Simulation summary

1. monoclinic hafnium oxide [C2/m], (100) surface plane, 7.7 Å film: LDA electron affinity χ 3.2 eV [experiment: HfO2 (phase not stated): electron affinity = 2.5 eV]
2. tetragonal SrAl2Te4 [P4/nbm], (101) surface plane, 7.7 Å film: TASK electron affinity χ 2.7 eV
3. TeSe2, sheet: HSE electron affinity χ 3.5 eV
4. monoclinic Ga2AlNAs2 [Cm], (010) surface plane, 5.6 Å film: HSE electron affinity χ 4.3 eV
5. Sb6SeTe8, neutral tellurium vacancy (site 2 of 4) in a sheet, 30-atom cell: HSE12 electron affinity χ 4.1 eV
6. monoclinic ordered Sc0.2In0.8N [Cm], (010) surface plane, 7.0 Å film: GGA-PBEsol electron affinity χ 4.1 eV
7. CaInBr3, (010)-oriented slab, about 14 Å thick, with Tl for the outermost In: TASK electron affinity χ 1.3 eV
8. monoclinic ScBiSb2Se6 [Cm], 2D sheet, 1 layer: HSE06+D3 (remark: doubtful) electron affinity χ 4.3 eV
9. hexagonal La2LuScO6 [P-6m2], (11-20) surface plane, 7.5 Å film: r²SCAN electron affinity χ 1.4 eV
10. monoclinic gallium diiodide [C2], (100) surface plane, 16.5 Å film: r²SCAN+rVV10 electron affinity χ 3.9 eV
11. rhombohedral SrMgBiI [R-3m], 2D sheet, 1 layer: r²SCAN+D3(BJ) electron affinity χ 3.4 eV
12. GST124, 2D sheet: HSE (remark: doubtful) electron affinity χ 4.8 eV
13. monoclinic dicalcium silicate [C2/c], (001) surface plane, 8.9 Å film: HSE electron affinity χ 2.1 eV
14. Hg2ZnS3 [Cmc21], (100) surface, 12.1 Å film: HISS electron affinity χ 4.3 eV
15. orthorhombic HgP2 [Pna2_1], (100) surface plane, 9.8 Å film: r²SCAN electron affinity χ 3.6 eV
16. monoclinic SbVO4 [P2_1/c], (001) surface plane, 10.3 Å film: HISS (remark: not the ground state; doubtful) electron affinity χ 4.5 eV
17. At, sheet: r²SCAN electron affinity χ 5.1 eV
18. Ga2Al3N5 [C2/m], (100) surface, 9.8 Å film: TASK electron affinity χ 1.3 eV
19. tetragonal ordered In0.5Al0.5Bi [I-42d], (110) surface plane, 9.3 Å film: sX-LDA electron affinity χ 3.9 eV
20. tetragonal In2PBi [I-42d], (110) surface plane, 6.7 Å film: r²SCAN+SOC electron affinity χ 4.3 eV
21. orthorhombic HgZn2O3 [Fdd2], (010) surface plane, 15.3 Å film: optB88-vdW electron affinity χ 4.7 eV
22. rhombohedral ordered GaP0.4Sb0.6 [R3m], (11-20) surface plane, 6.2 Å film: TASK electron affinity χ 4.3 eV
23. Al2S2Se [C2/m], sheet, 2 layers: LDA electron affinity χ 4.0 eV
24. trigonal CdGa2HfO6 [P-3m1], (10-10) surface plane, 5.9 Å film: HSE electron affinity χ 3.6 eV
25. PbSnSTe [P21/m], (010) surface, 4.3 Å film: HSE electron affinity χ 3.3 eV
26. Sn2Ge3Te5 [Cm], (010) surface, 8.5 Å film: GGA-PBEsol electron affinity χ 4.1 eV
27. Zn3SeTe2 [Cc], (010) surface, 6.3 Å film: r²SCAN+D4 electron affinity χ 3.5 eV
28. triclinic ordered ReSe0.5Te1.5 [P-1], 2D sheet, 1 layer: rVV10 electron affinity χ 4.0 eV
29. ordered WSe1.5Te0.5, selenium-site sulfur (site 1 of 3) in a sheet, 8.33% S: GGA-PBEsol (remark: doubtful) electron affinity χ 5.0 eV
30. monoclinic ZrSnS4 [P2_1], (100) surface plane, 18.7 Å film: HSE electron affinity χ 5.7 eV
31. trigonal Nb3SBr7 [P3m1], 2D sheet, 3 layers: LDA (remark: doubtful) electron affinity χ 6.1 eV
32. GaAl2As3 [Pmn21], (100) surface, 12.1 Å film: optB88-vdW electron affinity χ 4.3 eV